DFT results

ZnGa2S2Se2 in Cmm2 by DFT-LDA → calculated largest spacing between adjacent energy levels near the Fermi level 1.292 eV, calculated E$_{gap}$ (HOMO-LUMO) 1.292 eV
scandium yttrium nitride Sc$_4$Y$_3$N$_7$ in C2/m, substitutional Mn on the Sc site ($\mathrm{Mn_{Sc}}$) (site 1 of 2), 1 in 12 by HSE06 hybrid DFT → calculated largest spacing between adjacent energy levels near the Fermi level 0.250 eV, calculated E$_{gap}$ (HOMO-LUMO) 0.250 eV, net spin magnetic moment per cell 4 Bohr magnetons, maximum atom-resolved spin moment 3.779 Bohr magnetons
ordered ZnS$_{0.5}$Se$_{0.5}$ in P3m1, under +3% of biaxial strain in the (0001) plane by DFT-LDA → calculated largest spacing between adjacent energy levels near the Fermi level 1.049 eV, calculated E$_{gap}$ (HOMO-LUMO) 1.049 eV
scandium indium gallium oxide ScInGa$_2$O$_6$ in P$\bar{3}$m1, substitutional Al on the Ga site ($\mathrm{Al_{Ga}}$), 1 in 6 by HSE03 → calculated largest spacing between adjacent energy levels near the Fermi level 3.684 eV, calculated E$_{gap}$ (HOMO-LUMO) 3.684 eV